When Zr substituting for V in VSi2 (P3212) (1 in 9) is calculated with DFT-HSE06, the density of states N(E) averaged over approximately E_F ± 0.4 eV is 0.288 states/eV per atom.
When the neutral iron vacancy (site 1 of 3) in Fe5Co6Ga (Immm, #71) (24 atoms/cell) is calculated with r2SCAN+rVV10, the density of states N(E) averaged over approximately E_F ± 0.4 eV is 0.510 states/eV per atom, the degree of spin polarisation around E_F is -39.25 %, the total spin magnetic moment of the cell is 44.55 μ_B and the largest local magnetic moment (spin contribution) is 3.005 μ_B.
We ran vdW-DF-cx on a lead-for-nickel substitution in B20 NiSi (P213, #198) (Pb doping level: 25%) and found that its density of states N(E) averaged over approximately E_F ± 0.4 eV is 0.505 states/eV per atom.
We ran DFT-PBEsol on a niobium-for-titanium substitution in Ti2W (P-3m1, #164) (on 1 of 36 sublattice sites) and found that its density of states N(E) averaged over approximately E_F ± 0.4 eV is 1.355 states/eV per atom.